Simulation summary

r²SCAN with HSE06 band edges gives a film of MgRh on SiGe(001) (remark: this method failed its lab check) an Ec − EF at the interface of 0.57 eV and an EF − Ev at the interface of 0.46 eV. r²SCAN with HSE06 band edges predicts that a film of PdBi2 on AlN(0001) (remark: this method failed its lab check) has an Ec − EF at the interface of 2.35 eV and an EF − Ev at the interface of 3.26 eV. r²SCAN+rVV10 with HSE06 band edges gives rhombohedral InSe(0001) with a ScAl3(100) overlayer (remark: this method failed a lab check: a barrier's change between two metals on one substrate) an Ec − EF at the interface of 0.22 eV and an EF − Ev at the interface of 0.91 eV. r²SCAN+rVV10 with HSE06 band edges gives ZnTe(110) with a Gd2BiO2(103) overlayer (remark: this method failed a lab check: a barrier's change between two metals on one substrate; 4f levels left out) an Ec − EF at the interface of 1.45 eV and an EF − Ev at the interface of 0.59 eV. r²SCAN with HSE06 band edges predicts that a film of ErS on CdTe(001) (remark: this method failed its lab check; 4f levels left out) has an Ec − EF at the interface of 0.59 eV and an EF − Ev at the interface of 0.66 eV. r²SCAN with HSE06 band edges predicts that a film of TaRh3 on ZnO(000-1) (remark: this method failed its lab check) has an Ec − EF at the interface of -0.15 eV and an EF − Ev at the interface of 2.65 eV. r²SCAN with HSE06 band edges predicts that Au2Ga on AlAs(110) (remark: this method failed its lab check) has an Ec − EF at the interface of 1.12 eV and an EF − Ev at the interface of 0.88 eV. r²SCAN with HSE06 band edges gives a film of PtSn on AlGaAs2(001) (remark: this method failed its lab check) an Ec − EF at the interface of 1.00 eV and an EF − Ev at the interface of 0.74 eV. r²SCAN with HSE06 band edges gives NiSi2 on AlGaAs2(110) (remark: this method failed a lab check: a barrier's change between two contacts on one III–V crystal; this method failed a lab check: a barrier's change between two nitrides or other such compounds on Si or Ge) an Ec − EF at the interface of 0.88 eV and an EF − Ev at the interface of 0.85 eV. r²SCAN+rVV10 with HSE06 band edges gives Fm-3m VH2(111) on P63/mmc Al5C3N(0001) (remark: this method failed a lab check: a barrier's change between two metals on one substrate) an Ec − EF at the interface of 0.96 eV and an EF − Ev at the interface of 1.35 eV. r²SCAN+rVV10 with HSE06 band edges gives In2O3(100) with a HfN(100) overlayer (remark: this method failed a lab check: a barrier's change between two metals on one substrate) an Ec − EF at the interface of -0.27 eV and an EF − Ev at the interface of 2.87 eV. r²SCAN+rVV10 with HSE06 band edges gives GaAs(100) with a PdSb2(100) overlayer (remark: this method failed a lab check: a barrier's change between two metals on one substrate) an Ec − EF at the interface of 0.87 eV and an EF − Ev at the interface of 0.43 eV. r²SCAN+rVV10 with HSE06 band edges gives cubic GaN(110) with a NbAu2(11-20) overlayer (remark: this method failed a lab check: a barrier's change between two metals on one substrate) an Ec − EF at the interface of 1.15 eV and an EF − Ev at the interface of 1.85 eV. r²SCAN with HSE06 band edges predicts that a film of CuGa2 on AlN(000-1) (remark: this method failed its lab check) has an Ec − EF at the interface of 1.82 eV and an EF − Ev at the interface of 3.79 eV. r²SCAN+rVV10 with HSE06 band edges gives BaTiF6(11-20) with a TaSe3(10-1) overlayer (remark: this method failed a lab check: a barrier's change between two metals on one substrate) an Ec − EF at the interface of 1.29 eV and an EF − Ev at the interface of 5.35 eV. r²SCAN+rVV10 with HSE06 band edges gives Ni(111) deposited on Si-ended La2SiO5(010) (X1 oxyorthosilicate structure) an Ec − EF at the interface of 2.40 eV. r²SCAN+rVV10 with HSE06 band edges predicts that CaMoO4(101) with a Ni3Sn4(100) overlayer (remark: this method failed a lab check: a barrier's change between two metals on one substrate) has an Ec − EF at the interface of 1.04 eV and an EF − Ev at the interface of 3.78 eV. r²SCAN+rVV10 with HSE06 band edges predicts that Pm-3n W(110) on F-43m BeSe(110) (remark: this method failed a lab check: a barrier's change between two metals on one substrate) has an Ec − EF at the interface of 1.60 eV and an EF − Ev at the interface of 1.73 eV. r²SCAN+rVV10 with HSE06 band edges predicts that Bi2Ti4O11(100) with an AuSn(0001) overlayer (remark: this method failed a lab check: a barrier's change between two metals on one substrate) has an Ec − EF at the interface of 0.72 eV and an EF − Ev at the interface of 2.84 eV. r²SCAN with HSE06 band edges gives a film of RuSb on ZnO(000-1) (remark: this method failed its lab check) an Ec − EF at the interface of 0.27 eV and an EF − Ev at the interface of 2.23 eV. r²SCAN+rVV10 with HSE06 band edges gives monolayer SnO contacted by Co(10-10) (remark: the sheet didn't stay whole; this method failed a lab check: a barrier's change between two contacts, against spectra) an Ec − EF at the interface of 1.796 eV and an EF − Ev at the interface of 2.192 eV. r²SCAN with HSE06 band edges predicts that a film of YPd3 on InAlP2(110) (remark: this method failed its lab check) has an Ec − EF at the interface of 1.26 eV and an EF − Ev at the interface of 0.97 eV. r²SCAN with HSE06 band edges gives a film of NiGa on 4H-SiC(0001) (remark: this method failed its lab check) an Ec − EF at the interface of 1.48 eV and an EF − Ev at the interface of 1.65 eV. r²SCAN+rVV10 with HSE06 band edges predicts that AlGa3N4(010) [wurtzite (11-20)] with a NbP(001) overlayer (remark: this method failed a lab check: a barrier's change between two metals on one substrate) has an Ec − EF at the interface of 1.41 eV and an EF − Ev at the interface of 2.33 eV.